compound, space group, method, bulk modulus [GPa]
Pb2CGe, P3m1, PET-MAD-S 1.6 (machine-learned potential), 55